DD-PBE0 on HSE06 geometries gives Mn_Zr in monoclinic ZrO2 (charge 0, spin 3/2, about C1 symmetry, nucleus: Zr with 7 O at 2.04 to 2.26 Å, 3.12 Å from the atom with the most spin) (remark: hardly checked against measurements for such a metal; the isotropic part lacks core polarization) a ⁹¹Zr anisotropic hyperfine coupling constant b (A∥ = a + 2b) of -0.70 MHz.